Calculated properties

hexagonal WVN2 (space group P-6, hexagonal) | DFT (PBEsol) | bulk modulus: 381 GPa
trigonal ZrTi3Sb2P2 (space group P3m1, trigonal) | PET-OMat-S (machine-learned potential) | bulk modulus: 113 GPa
tetragonal CsAuH3 (space group I4/mmm, tetragonal) | DFT (PBEsol) | bulk modulus: 15 GPa
monoclinic YHOSe (space group P21/m, monoclinic) | MACE-MPA-0 (machine-learned potential) | bulk modulus: 57 GPa
RhPdZnAl (space group P4mm) | DFT (PBEsol) | bulk modulus: 187 GPa
cubic TaPtCu4 (space group F-43m, cubic) | EAM (force field) | bulk modulus: 183 GPa
Ti3RePt2 (space group P4/mmm) | PET-OMat-S (machine-learned potential) | bulk modulus: 195 GPa
HgCd3SeTe3 (space group P3m1) | PET-OMAD-S+D3(BJ) (machine-learned potential) | bulk modulus: 47 GPa